Calculations on Tl5AcS4 in C2/m with r2SCAN+rVV10 yield a hole effective mass along b of 0.22 mₑ, an effective hole mass along the ab-plane normal of 0.33 mₑ and a hole effective mass along the a axis of 2.3 mₑ.
With r2SCAN, we obtain for MnFe3 in No. 25 an atomic volume of 12.8 A^3/atom.
With r2SCAN, we obtain for ScGa2Sn in No. 123 a L* (CIELAB colour) of 87, a redness (a*) of -2, a b* value of 6 and a C* (CIELAB color) of 6.
With r2SCAN, we obtain for Sr2Zn7Ga in No. 115 an Im ε_inter at ħω = 0.5 eV of 75, an Im ε_inter at ħω = 0.75 eV of 31, an Im ε_inter at ħω = 1 eV of 31, an Im ε_inter at ħω = 1.25 eV of 26, an Im ε_inter at ħω = 1.5 eV of 22 and an Im ε_inter at ħω = 2 eV of 17.
Calculations on Y6PtS5 in C2/m with r2SCAN yield an atomic volume of 21.9 A^3/atom.
With r2SCAN, we obtain for RhIr3 in No. 139 an absorption cross section per particle volume (C_abs/V) for a small sphere immersed in water, 400 to 700 nm of 6.6 μm²/μm³ and an absorption cross section per particle volume (C_abs/V) for a small sphere immersed in water, 700 to 1350 nm of 1.8 μm²/μm³.
With r2SCAN, we obtain for Nb6PtAu in No. 200 an average atomic basin volume of niobium from Bader analysis of 15.7 Å3, an average atomic basin volume of platinum from Bader analysis of 23.2 Å3 and an average atomic basin volume of gold from Bader analysis of 22.8 Å3.
With r2SCAN, we obtain for YMnC2 in No. 63 a magnetic moment of 0.47 Bohr magnetons per atom.
Calculations on Cs2Tl2SnBr6 in No. 12 with r2SCAN+rVV10 yield a nearest-neighbour Sn–Br distance of 2.98 Å, a nearest-neighbour Tl–Br distance of 3.22 Å and a nearest-neighbour Cs–Br distance of 3.53 Å.
Calculations on Fr2RbInF6 in No. 225 with r2SCAN yield a n(Rb 4p) per atom summed over filled states of 6.0, a VBM-referenced center of mass of the occupied Rb 4p partial DOS of -6.66 eV, a n(In 5s) per atom summed over filled states of 0.4, a VBM-referenced center of mass of the occupied In 5s partial DOS of -3.31 eV, a n(In 5p) per atom summed over filled states of 0.6 and a VBM-referenced center of mass of the occupied In 5p partial DOS of -2.07 eV.
Calculations on Ba3Sr3Ge4 in Amm2 with r2SCAN yield an average Bader charge of Ba of 1.07 e, an average Bader charge of Sr of 1.10 e and an average Bader charge of Ge of -1.55 e.
Calculations on YScIn2 in No. 123 with r2SCAN yield a L* (CIELAB colour) of 76, a redness (a*) of -2, a b* value of -1 and a C* (CIELAB color) of 2.
Calculations on In2TeSe2 in No. 12 with r2SCAN+rVV10 yield an average Bader charge of In of 1.07 e, an average Bader charge of Te of -0.64 e and an average Bader charge of Se of -0.75 e.
Calculations on Li2ZrP2 in No. 164 with r2SCAN yield an average atomic basin volume of lithium from Bader analysis of 3.5 Å3, an average atomic basin volume of zirconium from Bader analysis of 13.6 Å3 and an average atomic basin volume of phosphorus from Bader analysis of 32.4 Å3.
With r2SCAN, we obtain for Ag2BiScSe4 in No. 10 a n(Se 4p) per atom summed over filled states of 4.8 and a VBM-referenced center of mass of the occupied Se 4p partial DOS of -3.15 eV.
Calculations on MgICl in No. 11 with r2SCAN+rVV10 yield a hole density-of-states effective mass of 2.6 mₑ, an effective density of states at the valence band edge at room temperature of 1.1e+20 cm^-3 and a valence-band separation Ev1 − Ev2 of 0.38 eV.